Computed values

## Al5P4As in Cm, neutral F in an interstitial position, 50-atom cell
r2SCAN+D4 results
calculated width of the largest electronic gap close to EF: 1.810 eV
calculated energy gap between occupied and unoccupied states: 0.000 eV

## FePt2Ni5 in Cmmm, neutral Pt-on-Ni antisite (site 1 of 3), 32-atom cell, from the pure elements
GGA-PBEsol results
formation energy: 0.04 eV

## Ta2V3W in R-3m, neutral Ta-on-W antisite, 24-atom cell, from the pure elements
r²SCAN results
formation energy: 0.70 eV

## Ba2Au3 in Cmcm
LDA results
mean density of states in a window of roughly ±0.4 eV centred on EF: 0.471 states/eV per atom

## ScCoGa3 in Pm-3m
LDA results
mean density of states in a window of roughly ±0.4 eV centred on EF: 0.488 states/eV per atom

## CaYIr, (110) thin film, about 7 Å thick
HSE results
remark: doubtful: the gap is so narrow that the bands may be crossed or inverted
calculated Eg^dir: 0.102 eV

## Hf3Zr3CN5 in P3m1, neutral Hf vacancy (site 1 of 3), 36-atom cell
LDA results
mean density of states in a window of roughly ±0.4 eV centred on EF: 0.247 states/eV per atom

## KIrS2 in R-3m, neutral Ir vacancy, 28-atom cell
r²SCAN results
total spin moment per cell: 1 μ_B
largest on-site spin moment: 0.067 μ_B

## MoFe2Pt3 in P4/mmm
GGA-PBEsol results
mean density of states in a window of roughly ±0.2 eV centred on EF: 0.661 states/eV per atom
spin polarisation in the vicinity of the Fermi level: -13.71 %
GH: 128.7 GPa
isotropic Young's modulus in the Voigt–Reuss–Hill (VRH) scheme: 329.2 GPa
elastic stiffness coefficient c11: 489.2 GPa
elastic stiffness coefficient c12: 82.21 GPa

## Ti6C3O2 in C2/m, (1 1 0) face, 13.0 Å film
r²SCAN results
E_vac − EF: 3.16 eV

## Sn3Se3S, neutral Se-on-Sn antisite (next to 2 S and 2 Se) in a sheet, 28-atom cell
WC results
remark: doubtful
ionization energy: 5.04 eV

## ZnGeN2 in R3m, neutral Ge vacancy, 28-atom cell
PBEsol+D3 results
remark: doubtful: the moment doesn't fit the electron count, so bands are partly filled on this k-mesh
total spin moment per cell: 1.777 μ_B
largest on-site spin moment: 0.992 μ_B

## MgOsO4 in Cmmm, (0 1 0) face, 9.7 Å film
HSE12+SOC results
remark: doubtful: it includes the strain energy of another functional's geometry
surface energy γ: 0.75 J/m²

## Ba5Bi2O2 in C2/m, (0 1 0) face, 5.5 Å film
HISS results
calculated Eg^dir: 0.175 eV

## Au6AgIn2Sb in Cm
r²SCAN results
mean density of states in a window of roughly ±0.4 eV centred on EF: 0.274 states/eV per atom

## Y6CoI10 in P-1, neutral Li in an interstitial position, 34-atom cell
GGA-PBEsol results
remark: doubtful: the moment doesn't fit the electron count, so bands are partly filled on this k-mesh
total spin moment per cell: 0.503 μ_B
largest on-site spin moment: 0.019 μ_B

## Sr2Rh2GeSi in P4mm, K-for-Sr substitution (next to 4 Rh and 4 Si), 1 in 8
PBEsol+SOC results
mean density of states in a window of roughly ±0.4 eV centred on EF: 0.530 states/eV per atom

## Y2CBr2 in R-3m, 2D slab, 1 layer
r2SCAN+D3(BJ) results
cleavage energy: 0.26 J/m²

## Zr3Sc5Fe2Co6 in C2
GGA-PBEsol results
remark: doubtful: it relaxed to a cell whose proportions differ from the given one's by over 8%
formation energy: -0.33 eV atom⁻¹

## HfTiV2Mo8 in Pmm2
r²SCAN results
mean density of states in a window of roughly ±0.4 eV centred on EF: 0.891 states/eV per atom
excess enthalpy over a mechanical mixture of P-4m2 TiV3Mo8 and P-4m2 Hf3TiMo8: 11.22 meV atom⁻¹

## Hf2TaC2N in P3m1, (11-20) face, 6.4 Å film
optB88-vdW results
mean density of states in a window of roughly ±0.2 eV centred on EF: 0.444 states/eV per atom

## RbInBiH in P3m1
HSE results
volume: 31.7 Å³ per atom

## Ba3In2O4S2 in I4/mmm
HSE results
calculated band gap Eg: 1.40 eV

## Cu2CdSiS3Se in Cm
HSE results
calculated band gap Eg: 2.09 eV